| Crystal | Symmetry | Case | Functional | Remark | Result |
|---|---|---|---|---|---|
| alpha-Al2O3 | R-3c | Y on Al's site next to interstitial H, in its lowest form at each charge | HSE06 hybrid DFT | not checked against measurements | relaxation volume in charge state +1 with the Fermi level at the valence band maximum 16.0 Å³; relaxation volume for q = +1, EF at the CBM 24.2 Å³; rate of change of the formation energy with equibiaxial tensile strain in (001), charge +1, Fermi level at the top of the valence band -387 meV/%; dE_f/dε for uniaxial stress ∥ [100] (ε > 0 in tension, q = +1, EF = E_VBM, min. over orientations) -158 meV/%; strain coefficient of the formation energy (tension positive) for uniaxial loading along [100] with free lateral relaxation, most positive over orientations, charge +1, Fermi level at EV -107 meV/% |
| m-ZrO2 | - | Ta_Zr-Ga_Zr pair, in its lowest form at each charge | HSE06 hybrid DFT | not checked against measurements | relaxation volume in charge state -1 with the Fermi level at the valence band maximum -4.7 Å³; relaxation volume for q = -1, EF at the CBM -4.1 Å³ |